Simulation summary

At the r²SCAN level, tetragonal Bi<sub>2</sub>AuPt<sub>7</sub>Sb<sub>2</sub> (I4/mmm) shows a states at the Fermi level of 0.54 per eV per atom.
At the r²SCAN level, Ti2Ni9Pt (P4/mmm) shows a states at the Fermi level of 0.84 per eV per atom.
According to r2SCAN+rVV10, rhombohedral AlPdCaSr (R3m) has a states at the Fermi level of 0.72 per eV per atom.
At the r²SCAN level, orthorhombic Ga<sub>6</sub>PdRh<sub>5</sub> (Immm) shows a states at the Fermi level of 0.49 per eV per atom.
According to r2SCAN+U, tetragonal PuFr<sub>2</sub>O<sub>5</sub> (P4/mmm) has a states at the Fermi level of 0.48 per eV per atom.
According to r²SCAN, tetragonal Au<sub>4</sub>Pt<sub>2</sub>Ba (I4/mmm) has a states at the Fermi level of 0.40 per eV per atom.
According to r²SCAN, La4Sn2Sb (I-42d) has a states at the Fermi level of 0.85 per eV per atom.
According to r²SCAN, hexagonal Pd<sub>2</sub>Mg<sub>3</sub>Sr (P6/mmm) has a states at the Fermi level of 0.50 per eV per atom.
According to r²SCAN, monoclinic SnIn<sub>3</sub>Ba<sub>3</sub> (C2/m) has a states at the Fermi level of 0.53 per eV per atom.
According to r²SCAN, monoclinic Zn<sub>6</sub>PdMg (C2/m) has a states at the Fermi level of 0.24 per eV per atom.
At the r²SCAN level, La2ScPt3Si4 (P-4m2) shows a states at the Fermi level of 0.40 per eV per atom.
At the r²SCAN level, FeNiCu (Imm2) shows a states at the Fermi level of 0.48 per eV per atom.
At the r²SCAN level, tetragonal Co<sub>9</sub>YGe<sub>4</sub> (I4/mcm) shows a states at the Fermi level of 0.59 per eV per atom.
At the r²SCAN level, tetragonal MoNb<sub>8</sub> (I4/mmm) shows a states at the Fermi level of 1.24 per eV per atom.
At the r²SCAN level, monoclinic Pd<sub>5</sub>Sb (C2/m) shows a states at the Fermi level of 0.49 per eV per atom.
According to r2SCAN+rVV10, rhombohedral Sr<sub>2</sub>N (R-3m) has a states at the Fermi level of 0.29 per eV per atom.
At the r2SCAN+U level, trigonal ScFe<sub>2</sub>Ba<sub>3</sub>O<sub>9</sub> (P-3m1) shows a states at the Fermi level of 0.25 per eV per atom.
At the r²SCAN level, monoclinic NiZrGe (P2<sub>1</sub>/m) shows a states at the Fermi level of 0.29 per eV per atom.
At the r²SCAN level, tetragonal InPtAu<sub>2</sub> (P4/mmm) shows a states at the Fermi level of 0.49 per eV per atom.
At the r²SCAN level, hexagonal Ga<sub>2</sub>Pu (P6/mmm) shows a states at the Fermi level of 0.74 per eV per atom.
According to r²SCAN, PdTa4S8 (P63/mmc) has a states at the Fermi level of 0.46 per eV per atom.
At the r²SCAN level, tetragonal Sn<sub>4</sub>InPt<sub>3</sub>Ba<sub>2</sub> (P-4m2) shows a states at the Fermi level of 0.40 per eV per atom.
At the r²SCAN level, Y3Au4In7 (C2/m) shows a states at the Fermi level of 0.32 per eV per atom.
At the r²SCAN level, tetragonal Al<sub>4</sub>MgSc<sub>5</sub> (P4/mmm) shows a states at the Fermi level of 0.48 per eV per atom.